Computed values

With r²SCAN, we obtain for a Zn atom (neighbours O at 1.93, 1.98 and 1.99 Å; nearest metal Ga at 2.99 Å; 2.12 Å from the defect) at an O vacancy (charge +1; the missing O was bonded to 1 In, 1 Ga and 2 Zn; nearest metals Ga at 1.8 Å, Zn at 2.1 Å, Zn at 2.5 Å, In at 2.6 Å and Ga at 3.5 Å) in non-crystalline InGaZnO4 formed by cooling at 3 kelvin per picosecond (remark: a learned potential made the glass; it may ionize in a larger cell; this form is never the stable one in HSE06) a s contribution to the local spin moment in the PAW sphere of 0.037 electrons, a p-electron spin moment of the atom within its PAW sphere of 0.037 electrons and a l = 2 spin population in the atom's PAW augmentation sphere of 0.008 electrons.